Simulation summary

At the DFT (PBEsol) level, AgK2O4Sb (I-4, tetragonal) shows a volume of 18.0 Å³ per atom.
According to optPBE-vdW, C2Mo2NNb (Amm2, orthorhombic) has a volume of 10.7 Å³ per atom.
At the mBEEF level, AlAs2Ga2InSb2 (Cm, monoclinic) (-3% uniaxial strain along [001]) shows a volume of 26.9 Å³ per atom.
According to DFT (r2SCAN), Pd2SbSc (I4/mmm, tetragonal) has a volume of 17.7 Å³ per atom.
According to DFT (PBEsol), AlBGa2N4 (P-42m, tetragonal) (+1.5% biaxial strain in the (001) plane) has a volume of 9.7 Å³ per atom.
According to SevenNet-l3i5 (machine-learned potential), HgMgSeTe (Cm, monoclinic) has a volume of 32.4 Å³ per atom.
At the DFT (r2SCAN) level, AsB2P (P3m1, trigonal) (3 + 3 superlattice) shows a volume of 12.7 Å³ per atom.
According to vdW-DF2, Mg5CdS3Se3 (Pmm2) has a volume of 21.1 Å³ per atom.